DFT results

With Boltzmann equation in PET-MAD, on a structure that the potential relaxed and DFT didn't, we obtain for LaAsO4 [P21/c] (temperature: 300) a mean lattice thermal conductivity at 300 K by the Boltzmann equation in a learned potential of 2.30 W/(m K), a lattice thermal conductivity in its best direction at 300 K by the Boltzmann equation in a learned potential of 2.65 W/(m K), a lattice thermal conductivity in its worst direction at 300 K by the Boltzmann equation in a learned potential of 2.09 W/(m K), a ratio of the best direction's lattice thermal conductivity to the worst's at 300 K by the Boltzmann equation in a learned potential of 1.27, a mean lattice thermal conductivity with one isotope of each element at 300 K by the Boltzmann equation in a learned potential of 2.30 W/(m K) and a mean width of the phonons, as a share of their frequency, at 300 K by the Boltzmann equation in a learned potential of 2.6 %.

Calculations on Mg4Cd2In2Te [P-3m1, #164] with r²SCAN yield a formation energy of -0.09 eV/atom.

Calculations on Na2TiAs2 [Ibam, #72] with r2SCAN+rVV10 yield a static dielectric constant of 20.2.

With r²SCAN, we obtain for K4BaBi2 [Pmm2, #25] a net magnetic moment of 0.00 μB/atom.

With r²SCAN, we obtain for NbBeB [Immm, #71] a volume of 10.1 Å³/atom.

With HSE06, we obtain for CsNaPdP2 [Cmcm] a theoretical least direct gap of 1.52 eV.

With r²SCAN, we obtain for Y6WO12 [R-3, #148] a net magnetic moment of 0.00 μB/atom.

With r²SCAN, we obtain for Mg5Ga3 [Pnma, #62] a theoretical band gap of 0.00 eV.

Calculations on CsAgIBr [Cmcm] with r2SCAN+rVV10 yield a density of 5.11 g/cm³, an energy above competing phases of 23 meV/atom and a cohesive energy of 2.86 eV/atom.

Calculations on Li2IrTlH6 [P-31m] with r2SCAN+rVV10 yield a density of 5.22 g/cm³ and a cohesive energy of 3.00 eV/atom.

With HSE06, we obtain for GaAs a theoretical least direct gap of 1.45 eV. As measured, it has a band gap of 1.4 eV (cubic, 298 K).

Calculations on ZrNiAs [Pnma, #62] with r²SCAN yield a net magnetic moment of 0.00 μB/atom.

With r²SCAN, we obtain for OsSbS [P2_1/c, #14] an electron mass in the lightest direction of 0.92 mₑ, an electron mass in the heaviest direction of 2.60 mₑ, a density-of-states mass of the electrons of 4.12 mₑ, an electrons' distance to the next band at their edge of 0.06 eV, an electrons' least distance to the next band, among the states near their edge of 0.00 eV and a hole mass in the lightest direction of 0.63 mₑ.

With r²SCAN, we obtain for CsScMo2O8 [P-3m1, #164] a density of 3.46 g/cm³, an energy above competing phases of -27 meV/atom and a cohesive energy of 5.82 eV/atom.

With r2SCAN, of the electrons alone, at long wavelengths, we obtain for SmBiV2O8 [I4132] a refractive index of 2.140 and a birefringence of 0.000.

With r2SCAN+rVV10, we obtain for KBS2 [R-3c, #167] a density of 1.97 g/cm³, an energy above competing phases of -43 meV/atom and a cohesive energy of 4.36 eV/atom.

Calculations on YbAl3 [Pm-3m] with time-dependent r2SCAN yield a main peak of electron energy loss by TDDFT of 15.5 eV.

With r²SCAN, we obtain for La2CdTl [Fm-3m, #225] a largest atomic moment of 0.22 μB, a magnetisation of 0.09 T, a size of the spin polarisation at Fermi level of 8 % and a lead of parallel spins over the best other order of 22 meV per magnetic atom.

Calculations on LiRh3H8 [Pm-3m, #221] with linear response in r2SCAN yield an electron-phonon coupling λ in r2SCAN of 1.24.

Calculations on LiAsTe2 [Fd-3m, #227] with r²SCAN yield a mean mass of the heavier carrier of 0.37 mₑ.

Calculations on SrCdZnP2 [P2_1/m, #11] with r2SCAN, averaged at 300 K yield a mean hole mass of 0.40 mₑ.

With Boltzmann equation in PET-MAD, on a structure that the potential relaxed and DFT didn't, we obtain for K3AgGe4 [Pmmn, #59] (temperature: 300) a share of the lattice thermal conductivity that is tunnelling between modes at 300 K by the Boltzmann equation in a learned potential of 13 %, a share of the heat-carrying phonons' scattering that is by four-phonon collisions at 300 K by the Boltzmann equation in a learned potential of 10 % and a free path beyond which half of the heat is carried at 300 K by the Boltzmann equation in a learned potential of 12.6 nm.

Calculations on NaAcO [P4/nmm, #129] with r²SCAN yield a formation energy of -2.01 eV/atom.

Calculations on Na2RhH3 [Immm, #71] with phonons alone in r2SCAN, at 300 K yield a mean free path of electrons at 300 K in r2SCAN of 32.9 nm.